DFT results

According to r2SCAN+rVV10, a surface Co atom (bonded to 9 Co, and to C and Al of the adsorbate; 0.1 Å above the adsorbate-free surface's top heavy atom) beside the adsorbed product of the step AlMe* → Al* + Me* (earlier: AlMe3 monomer dissociates at its bond to Me, then the fragment gives Me to the face) on adsorbate-free Co(0001) (areal coverage of 1.19 per square nanometer) (remark: the product may have lower forms) has a lower end of the Co–Co bond-length range of 2.47 Å, a largest bond length d(Co–Co) of 2.51 Å, a substrate–adsorbate bond distance d(Co–C) of 2.23 Å and a substrate–adsorbate bond distance d(Co–Al) of 2.86 Å.